Computed values

hexagonal HfRhSn (#190)
functional: DFT (r2SCAN)
K0: 162 GPa